Calculated properties

N12 gives Zn_Co in Ir2CoNi (I4/mmm, No. 139) (11.1% Zn doping) a DOS within ~0.4 eV of EF of 1.510 states/eV per atom, a DOS spin polarization near EF of -0.27 % and a largest on-site spin moment of 0.030 μB.